Computed values

| Formula | Symmetry | System | Theory | Result | lab value |
|---|---|---|---|---|---|
| rhombohedral ordered LiTa$_{0.5}$Nb$_{0.5}$O$_{3}$ | No. 148 | (0001) in-plane biaxial strain of +2.4% | PBEsol0 | calculated minimum direct energy gap 5.005 eV | - |
| trigonal NiZnSn$_{2}$ | No. 164 | - | DFT-PBE | Debye temperature from elastic constants 258.3 K | - |
| trigonal ordered Ge$_{0.25}$Si$_{0.75}$ | No. 156 | (10-10) in-plane biaxial strain of +1% | Tersoff (force field) | strain energy 2.410 meV atom⁻¹; half-trace of the in-plane stress tensor (compression negative) 1.843 GPa | - |
| tetragonal BaCuSeF | No. 129 | - | DFT-PBEsol | calculated bandgap energy 1.3 eV | band gap 3.0 eV (298 K, bulk sample, undoped) |
| monoclinic TaMoW$_{2}$ | No. 10 | - | SevenNet-0 (machine-learned potential) | bulk modulus B 262 GPa | - |
| monoclinic ordered Cd$_{0.6}$Hg$_{0.2}$Zn$_{0.2}$Se | No. 8 | - | Stillinger-Weber (force field) | VRH shear modulus G 28.11 GPa; E$_{Hill}$ 72.20 GPa; Poisson's ratio (Hill) 0.284; v$_{L}$ (polycrystal) 3.877 km/s; v$_{t}$ (polycrystal) 2.128 km/s; Debye temperature from elastic constants 236.3 K | - |
| tetragonal Ni$_{6}$GaSi | No. 123 | under uniaxial strain of -1% in the [110] direction | DFT (LDA) | strain averaged over the two transverse directions 0.308 % | - |
| rhombohedral ordered Ge$_{0.1}$Si$_{0.9}$ | No. 160 | - | Tersoff (force field) | VRH shear modulus G 52.66 GPa; E$_{Hill}$ 133.4 GPa; elastic stiffness coefficient c$_{11}$ 176.5 GPa; elastic stiffness coefficient c$_{12}$ 60.71 GPa; elastic stiffness coefficient c$_{13}$ 49.27 GPa; elastic stiffness coefficient c$_{33}$ 187.1 GPa | - |